DFT results

Sn4S3Se4Te in R3m, No. 160, neutral tellurium-on-tin antisite (next to 3 S and 3 Se), 24-atom host supercell, chemical potentials taken from the elemental phases by HSE06 (remark: doubtful: it includes the strain energy of another functional's geometry) -> formation energy 1.64 eV
TiNb in I4/mmm, No. 139, neutral niobium vacancy (site 2 of 2), 32-atom supercell, Ti-rich conditions by r2SCAN+D3(BJ) -> formation energy 2.43 eV
BaAg10Zn2 in P-1, No. 2, neutral hydrogen interstitial, 26-atom host supercell, chemical potentials taken from the elemental phases by HSE06 (remark: doubtful: it includes the strain energy of another functional's geometry) -> formation energy 0.27 eV
Ba6RhSb2 in P31m, neutral H interstitial, 27-atom cell, from the pure elements by PBEsol -> formation energy -0.79 eV
TaNb3W2C3 in P3m1, No. 156, neutral tungsten-on-niobium antisite (site 3 of 3), 36-atom host supercell, chemical potentials taken from the elemental phases by PBEsol -> formation energy 0.69 eV
stillwellite-type lead borophosphate, neutral oxygen self-interstitial, 24-atom host supercell, chemical potentials taken from the elemental phases by HSE06 (remark: doubtful: it includes the strain energy of another functional's geometry) -> formation energy 1.66 eV
Ti3AgAl4 in P2/m, No. 10, neutral aluminum vacancy (next to 2 Ag, 4 Al and 6 Ti), 32-atom host supercell, chemical potentials taken from the elemental phases by BEEF-vdW (remark: doubtful: it includes the strain energy of another functional's geometry) -> formation energy 2.34 eV
Sr2Au4AgZn3 in P-4m2, neutral Zn vacancy (4-fold site), 30-atom cell, from the pure elements by PBEsol -> formation energy 0.86 eV
Na2PtTe2 in Cmc21, No. 36, neutral tellurium vacancy (7-fold site), 30-atom host supercell, chemical potentials taken from the elemental phases by OFR2 (remark: doubtful: it includes the strain energy of another functional's geometry) -> formation energy 2.60 eV
FrPbCO3F in P-6m2, neutral Fr vacancy, 28-atom cell, from the pure elements by r2SCAN+rVV10 (remark: doubtful) -> formation energy 5.25 eV
TiNbMoAl5 in P4/mmm, neutral Al vacancy (next to 6 Al, 2 Mo, 2 Nb and 2 Ti), 32-atom cell, from the pure elements by PBEsol -> formation energy 2.01 eV
Pt5S4Se3Te3 in P3m1, No. 156, neutral selenium-on-platinum antisite (site 1 of 5), 45-atom host supercell, chemical potentials taken from the elemental phases by r2SCAN+D3(BJ) -> formation energy 1.98 eV
La2Ir3PtSn4 in P-4m2, No. 115, neutral lanthanum vacancy, 30-atom host supercell, chemical potentials taken from the elemental phases by BEEF-vdW (remark: doubtful: it includes the strain energy of another functional's geometry) -> formation energy 3.95 eV
Mg4Co in I4/m, No. 87, neutral magnesium self-interstitial, 60-atom supercell, Co-rich conditions by PBEsol (remark: doubtful: the cells may be in different spin or electronic states, so their differences needn't come from the stated change) -> formation energy 1.45 eV
Hf4C3Sb in P63/mmc, No. 194, neutral hydrogen interstitial, 48-atom host supercell, chemical potentials taken from the elemental phases by r²SCAN -> formation energy 0.84 eV
Pt3Au2 in P-3m1, No. 164, neutral gold vacancy, 35-atom supercell, Au-rich conditions by HSE06 (remark: doubtful: it includes the strain energy of another functional's geometry) -> formation energy 0.74 eV